We ran DFT-r2SCAN on Mn substituting for Al (site 2 of 3) in Ga4Al3N7 (space group Cm) (11.1% Mn) (remark: doubtful) and found that its calculated max. energy gap near E_F is 1.384 eV.

When a (1 1 0)-oriented Fe₄Ni₅Pd surface (space group Pmmm) (slab thickness = 4.1 Å) is calculated with HSE03, the electronic DOS in a window of about ±0.2 eV centered on the Fermi energy is 0.320 states/eV per atom, the spin polarization near E_F is -24.50 % and the largest local magnetic moment (spin contribution) is 3.433 μ_B.

We ran DFT-r2SCAN on the v_Ca⁰ defect in Ca₃Ni₄Si₄ (space group I4̄3m) (33-atom cell, chemical potentials of the pure elements) and found that its E_f is 2.32 eV.

When the Pd_Ni defect in AsNiZn (space group F4̄3m) (site fraction 1/8) is calculated with DFT-HSE06, the electronic DOS in a window of about ±0.4 eV centered on the Fermi energy is 0.326 states/eV per atom.

We ran HISS on GdAlF6 (space group Fm-3m) and found that its conduction-band effective mass is 0.62 mₑ.

We ran DFT-HSE06 on the (11-20) surface of Mg2Cd3S3Se2 (space group R3m) (6.2 Å film) and found that its specific surface energy is 0.44 J/m2.

When a neutral Si vacancy (site 4 of 7) in SnSi7C2 (space group Cm) (30-atom cell) is calculated with v2-sregTM (remark: doubtful: a missing or small moment may come from starting with too little spin, or none), the electronic DOS in a window of about ±0.4 eV centered on the Fermi energy is 0.204 states/eV per atom.

When the Mo_Ta defect in Ni₃Ta (space group P6₃/mmc) (site fraction 1/6) is calculated with GAM, the electronic DOS in a window of about ±0.4 eV centered on the Fermi energy is 0.730 states/eV per atom.

When ordered LaCuGe₀.₅Sn₀.₅ (space group P6̄m2) is calculated with DFT-r2SCAN, the lattice parameter a is 4.437 Å and the lattice constant c is 8.322 Å.

We ran LMBJ on ordered Cd₀.₂Hg₀.₄Zn₀.₄S (space group R3m) and found that its calculated max. energy gap near E_F is 1.492 eV and its calculated E_gap (HOMO-LUMO) is 1.492 eV.

We ran DFT-r2SCAN on the (110) surface of LaTa2Ru3 (space group P4/mmm) (6.6 Å film) and found that its specific surface energy is 2.05 J/m2.

We ran vdW-DF-cx on the Sb_W defect in wolframite-type MgO₄W (space group P2/c) (site fraction 1/4) (remark: doubtful: it includes the strain energy of another functional's geometry) and found that its substitution energy is 6.44 eV.

We ran DFT-r2SCAN on the (010) surface of In2TeMoO8 (space group Cmmm) (6.9 Å film) and found that its average nearest-neighbor distance ⟨d_NN⟩ is 1.947 Å, its slab thickness d between the centres of the outermost atoms is 6.710 Å and its minimum interatomic distance is 1.726 Å.

We ran r2SCAN+D3(BJ) on a two-dimensional crystal of BiSe₄Te (space group P2/m) (4 layers thick) and found that its calculated band gap is 0.00 eV.

We ran DFT-PBEsol on CuInMg₄ (space group C2/c) and found that its enthalpy of formation is -0.08 eV/atom.

We ran HSE12s on AgIr₂Mg₆ (space group P3̄m1) and found that its calculated band gap is 0.00 eV.

We ran DFT-HSE06 on a neutral Cs-on-K antisite in Cs2K2CdP2 (space group R-3m) (49-atom cell) and found that its calculated max. energy gap near E_F is 1.335 eV and its calculated E_gap (HOMO-LUMO) is 1.335 eV.

We ran DFT-r2SCAN on ordered Hf₅.₅Zr₀.₅FeNi (space group Amm2) (remark: doubtful: a missing or small moment may come from starting with too little spin, or none) and found that its electronic DOS in a window of about ±0.4 eV centered on the Fermi energy is 0.948 states/eV per atom.

When a (1 1 0)-oriented CoFe₃Mn surface (space group Imm2) (slab thickness = 7.9 Å) is calculated with DFT-PBEsol (remark: doubtful), the electronic DOS in a window of about ±0.2 eV centered on the Fermi energy is 1.368 states/eV per atom, the spin polarization near E_F is -3.22 % and the largest local magnetic moment (spin contribution) is 2.079 μ_B.

We ran DFT-PBEsol on a (1 0 0)-oriented AgAl₂Ti surface (space group I4̄m2) (slab thickness = 5.8 Å) and found that its electronic DOS in a window of about ±0.2 eV centered on the Fermi energy is 0.994 states/eV per atom.

We ran RPA@r2SCAN on HfTi3N (space group Amm2) and found that its enthalpy of formation is -0.73 eV/atom.

We ran HISS on the Ag_Pd defect in Pd₂SbSn₄ (space group R3̄m) (site fraction 1/8) and found that its electronic DOS in a window of about ±0.4 eV centered on the Fermi energy is 0.337 states/eV per atom.

When the Hf_Ti defect (14-fold site) in ordered TiPtCuIn₀.₅Al₀.₅ (space group P4̄m2) (site fraction 1/8) is calculated with DFT-PBEsol, the substitution energy is -0.26 eV.

When Zr3Co2RhCu3Si6 (space group F222) is calculated with MACE-MPA-0 (machine-learned potential), the polycrystalline shear wave velocity is 3.460 km/s and the elastic Debye temperature θ_D is 474.2 K.